- La<sub>2</sub>Rh<sub>4</sub>FeBi<sub>3</sub> [No. 115]: DFT-r2SCAN (remark: not the ground state) net magnetization 0.28 μB/atom